First-principles data

BaAgBi(112̄0) slab in P6₃/mmc, 9.8 Å film | LAK (remark: doubtful: it includes the strain energy of another functional's geometry) | surface energy σ 0.57 J/m²
CaInGe in P6₃/mmc, Ba-on-Ca substitution (next to 6 Ge), 1 in 12 | r²SCAN | energy of substitution -0.28 eV
Ag₂HgGeS₄ in I4̄2m, P-on-S substitution, 1 in 16 | GAM (remark: doubtful: it includes the strain energy of another functional's geometry) | energy of substitution 1.45 eV
stannic oxide (SnO₂) in Pnma, (001) surface, 5.6 Å film | HISS (remark: doubtful: it includes the strain energy of another functional's geometry) | surface energy σ 0.99 J/m²